Simulation summary

## potassium- and Ta-codoped perovskite BaTiO3 (2 K for Ba, 2 Ta for Ti, 8 f.u.), a single stress-free quasirandom cell with Cm symmetry, pseudocubic lattice constants a ≤ b ≤ c
DFT (LDA) results
remark: not checked against measurements; includes local shifts around the defects
mean polar displacement of Ti along a: 0.070 Å
mean polar displacement of Ti along b: 0.070 Å
mean polar displacement of Ti along c: 0.118 Å

## added Ru atom in a-W50Si20N30, atom relaxed after insertion at the largest voids, unweighted mean over sites
PBEsol on r²SCAN geometries results
remark: not checked against measurements; a learned potential made the glass; an estimate, as the glass settled further at some sites
solution energy (against bulk Ru): 0.26 eV

## amorphous ZrO2 on amorphous SiO2, Zr atom (bonded to 1 H at 1.81 Å and 5 O at 2.06 to 2.31 Å; bonded to the added H; 1.0 Å into the amorphous ZrO2 from the interface) at interstitial H (charge -1; 0.4 Å into the amorphous SiO2 from the interface) in a stack
r²SCAN ΔSCF on HSE06 geometries results
remark: atoms' shifts narrowly missed their lab check; one small model of the interface; includes a wider rearrangement of the stack
core-level Zr 3d binding-energy shift (relative to the same atom without the defect): -0.51 eV

## gaseous Ni(CH3N(CH3)NH)Cl
ωB97X-D3(BJ) results
remark: a ground state's spin is unsure
dipole moment: 5.98 D

## cubic boron nitride, substitutional Si impurity at the B site complexed with the B vacancy, charge -1, spin 1/2, about Cs symmetry, nucleus: N with 2 B at 1.47 Å and 1 Si at 1.62 Å, 2.64 Å from the atom with the most spin
DD-PBE0 on HSE06 geometries results
isotropic ¹⁴N hyperfine coupling a: 5.17 MHz
axial ¹⁴N hyperfine coupling b (A∥ = a + 2b): 1.89 MHz
quadrupole coupling eQVzz/h of ¹⁴N: -2.50 MHz
net spin on the atom (in its Voronoi cell): 0.031 electrons

## O-precovered Ru(0001) (0.25 ML, hcp sites, 2×2), surface O atom (bonded to 3 Ru, and to Ti of the adsorbate; 0.4 Å above the adsorbate-free surface's top heavy atom) beside intact adsorbed TiBr4, at a coverage of 0.99/nm²
r²SCAN on r²SCAN+rVV10 geometries results
remark: partly dissociated, with a bond stretched by over 18%; at best metastable, as a reacted form is lower; a bond of the surface opens
Bader charge of O (ground state): -1.02 e
Bader charge of O (with the core hole, counting its charge): -0.72 e

## shorted KNbO3-based FeCAP (P4mm phase, (001) orientation) with Pt(001) electrodes, film of 16 cation layers, bottom termination NbO2, top termination KO, face-centred cubic Pt electrodes matched to the film lattice, ideal abrupt interfaces, single-domain, P directed away from the bottom interface
r²SCAN+rVV10 results
remark: not checked against measurements; a band edge is near the Fermi level in r2SCAN+rVV10, so carriers may spill into the film
out-of-plane electric field in the film (negative if it opposes the polarization): -0.1 MV/cm

## monolayer SnSe (SnS type), at +2% biaxial strain, in a form that is relaxed from a start with the two planes slid opposite ways, and the metals close together between the chalcogens, on the polar form's lattice
r²SCAN+rVV10 results
remark: not checked against measurements
energy relative to the polar form: 200.35 meV per 4-atom cell